Computed values

Y3Ir2Cu (Pnma); r²SCAN; resistivity times mean free path along worst axis 61.2 ×10⁻¹⁶ Ω m²
GaZn4 (R-3m); r²SCAN; resistivity times mean free path along worst axis 9.00 ×10⁻¹⁶ Ω m²
Ga8Pt2Ni3 (Cmmm); r²SCAN; resistivity times mean free path along worst axis 14.0 ×10⁻¹⁶ Ω m²
OsYB2 (Pnma); r²SCAN; resistivity times mean free path along worst axis 38.9 ×10⁻¹⁶ Ω m²